- rock-salt NaF [Fm-3m], +1.5% shear strain between [001] and [110]: PBE0@PBE calculated Eg 8.93 eV [observed: unstrained NaF (Fm-3m): band gap = 11.5 eV]
- NiAgCuAl [F-43m]: MS2 calculated Eg 0.00 eV